Calculated properties

r2SCAN+D3(BJ) gives a 2D sheet of VOBr2 (Immm, No. 71) (thickness 1 layer) an IP of 6.74 eV.
r2SCAN+D3(BJ)+SOC gives a (010)-oriented surface of CsSnFBr2 (P21/m, No. 11) (6.6-Å-thick slab) (remark: doubtful: the cells may differ in a second way, such as a distortion that only some of them made, so their differences needn't come from the stated change) an IP of 5.95 eV.
DFT-PBEsol predicts that a (010)-oriented surface of Cu2CdGeSTe3 (Cm, No. 8) (4.2-Å-thick slab) has an IP of 5.21 eV.
DFT-r2SCAN gives a 2D sheet of InTe an IP of 5.62 eV.
DFT-r2SCAN predicts that a (100)-oriented surface of ordered Hg0.4Zn0.6Se (Imm2, No. 44) (8.2-Å-thick slab) has an IP of 5.82 eV.
LAK predicts that a 2D sheet of CdAt2 (R-3m, No. 166) (4-layer stack) has an IP of 5.90 eV.
r2SCAN+rVV10 predicts that a (010)-oriented surface of LiSrAs (Pnma, No. 62) (11.2-Å-thick slab) has an IP of 3.11 eV.
DFT-PBEsol predicts that a (11-20)-oriented surface of ordered Ga0.2Al0.8P0.4As0.6 (R3m, No. 160) (5.9-Å-thick slab) has an IP of 5.43 eV.